Simulation summary

We ran ωB97M-V//r2SCAN+rVV10 on the reaction O-BCl2* + NH3 → O-BCl(NH2)* + HCl (co-reactant's ligand exchange; following O-H* + BCl3 → O-BCl2* + HCl; the grafted B is bonded to one O of the surface) on silanol-terminated SiO2(101) in the α-cristobalite structure, αOH = 4.9 OH/nm² (single silanols only) (cell cross-section 1.63 nm² parallel to the surface) (remark: r2SCAN+rVV10 missed its lab check on barriers; other bonds change too) and found that its max(Ej − Ei) over all states i and later states j of the reaction path, including the desorbed state is 1.13 eV.

We ran optB88-vdW//r2SCAN+rVV10 on the reaction MoO2Cl2 → MoO2Cl* + Cl* at a full inhibitor layer of methanesulfonic acid (bound by MeSO3H → CH3SO3* + ½ H2; 5.9 per nm²), less one molecule per cell, on clean molybdenum (110) surface (cell footprint 1.54 nm²) (remark: not checked against measurements; its electronic state is in doubt; the inhibitors move aside, over an unknown barrier; the reference layer relaxed to a lower form) and found that its transition-state level, with the zero of energy at the separated reactants is -0.72 eV and its ETS − EIS, with the adsorbed state as initial state (IS) is 0.60 eV.

When the removal of one surface atom as NH3(g) on β-Si3N4(0001) surface bearing 6.0 NH2 and 6.0 NH per nm², with 4.0 HF per nm² adsorbed (simulation cell with a 1.50 nm² cross-section parallel to the surface) is calculated with HSE06//r2SCAN+rVV10 (remark: not checked against measurements; an upper bound), the E_rem, lowest value among the sites found, any ligands sourced from the surface is 0.33 eV.

We ran r2SCAN + a Boltzmann size-effect model on CaCu5 (space group P6/mmm, no. 191) ((10-10) surface orientation, [0001] transport direction, no grain boundaries, purely diffuse surface scattering) (remark: not checked against measurements; its bulk resistivity comes from a calculation that missed its lab check) and found that its electrical resistivity as a 5 nm thin film at 295 K is 8.26 μΩ cm, its electrical resistivity as a 10 nm thin film at 295 K is 6.16 μΩ cm and its electrical resistivity as a 20 nm thin film at 295 K is 4.99 μΩ cm.

When gaseous Sn(SH)4⁻ (doublet, anion of: tetrakis(sulfanyl)tin) is calculated with ωB97X-D3(BJ), the shortest central atom–ligand distance d(Sn–S) is 2.453 Å, the largest Sn–S separation between centre and ligand is 2.578 Å, the smallest S–Sn–S valence angle is 91 degrees and the largest S–Sn–S bond angle is 166 degrees.

We ran r2SCAN+rVV10 on a free-standing β-Ga2O3 (100) slab (C2/m phase) with 4 cation layers (bare slab, Miller indices for a 12.2 × 3.0 × 5.8 Å cell) (remark: not checked against measurements) and found that its cation layer 1–2 spacing (surface layer = 1, avg. of both sides) is 2.968 Å and its cation layer 2–3 spacing (surface layer = 1, avg. of both sides) is 2.927 Å.

When a substitutional Ta impurity at a lattice site 2.2 Å beneath the (110) surface of Nb is calculated with rev-vdW-DF2 (remark: this method missed its lab check on pure metals), the ΔE_sub (Ta from Ta(s), Nb to Nb(s)) is -0.04 eV and the segregation energy E_seg with respect to the same type of site at a depth of 4.6 Å (negative if this site is favoured) is -0.02 eV.

When oxygen-deficient Ca-doped rutile TiO2 (1 Ti-site Ca and 1 O vacancy in 8 f.u.) (lowest-energy configuration in the search, zero-stress geometry, symmetry Cm) is calculated with r2SCAN+rVV10 (remark: not checked against measurements), the average bond length at the Ti sites is 1.905 Å, the smallest nearest-neighbor distance around Ti is 1.718 Å, the ECoN(Ti) is 5, the maximum Ti displacement from the ideal position is 0.44 Å, the average bond length at the Ca sites is 2.279 Å and the smallest nearest-neighbor distance around Ca is 2.227 Å.